DFT results

Task: estimate the r2SCAN+rVV10 result for SbTe (Pm).
Answer: exfoliation energy 25.4 meV/Å² and exfoliation energy without the dispersion term 9.3 meV/Å²

Q: What does r2SCAN+rVV10 give for 2H-NbS2 (P63/mmc)?
A: The exfoliation energy is 22.9 meV/Å².

Task: estimate the r2SCAN+D4 result for Sb3Zr (Pmc21).
Answer: exfoliation energy 32.3 meV/Å² and exfoliation energy without the dispersion term 15.9 meV/Å²

Q: What does r2SCAN+D4 give for GeSi4As (R-3m)?
A: The exfoliation energy is 16.0 meV/Å² and the exfoliation energy without the dispersion term is 4 meV/Å².

Q: What does r2SCAN+rVV10 give for CrNiTe4 (C2/m)?
A: The exfoliation energy is 28.4 meV/Å².

Q: What does r2SCAN+U+rVV10 give for As2MnO4 (P21/c)?
A: The exfoliation energy is 19.9 meV/Å² and the exfoliation energy without the dispersion term is 5.5 meV/Å².

Task: estimate the r2SCAN+U+rVV10 result for HN3NiO9 (Cc).
Answer: exfoliation energy 9.6 meV/Å²

Task: estimate the vdW-DF-cx result for ClSeTa (P31m).
Answer: exfoliation energy 20.6 meV/Å²

Q: What does r2SCAN+U+rVV10 give for MnO6Si2 (P-1)?
A: The exfoliation energy is 17.1 meV/Å².

Task: estimate the r2SCAN+rVV10 result for Cr8GaTe16 (P3m1).
Answer: exfoliation energy 27.4 meV/Å² and exfoliation energy without the dispersion term 9.7 meV/Å²

Q: What does vdW-DF-cx give for Bi3SbTeSe3S4 (Cm)?
A: The exfoliation energy is 31.7 meV/Å².

Q: What does r2SCAN+D4 give for Te4O9 (R-3)?
A: The exfoliation energy is 28.8 meV/Å² and the exfoliation energy without the dispersion term is 14.7 meV/Å².

Task: estimate the r2SCAN+rVV10 result for Bi3In4Te (P4mm).
Answer: exfoliation energy 28.9 meV/Å² and exfoliation energy without the dispersion term 13.1 meV/Å²

Task: estimate the r2SCAN+D4 result for rhombohedral GeTe.
Answer: exfoliation energy 21.7 meV/Å² and exfoliation energy without the dispersion term 11.1 meV/Å²

Q: What does r2SCAN+rVV10 give for Ni2SbTaTe2 (P21/m)?
A: The exfoliation energy is 29.1 meV/Å² and the exfoliation energy without the dispersion term is 10.2 meV/Å².

Task: estimate the r2SCAN+rVV10 result for 2H-MoS2.
Answer: exfoliation energy 22.8 meV/Å², depth of a free layer's highest filled level below the vacuum's 6.16 eV, net moment of a free layer 0 μB per nm², theoretical excess of a free layer's least direct gap over its band gap 0.04 eV and theoretical excess of a free layer's band gap over the crystal's 0.75 eV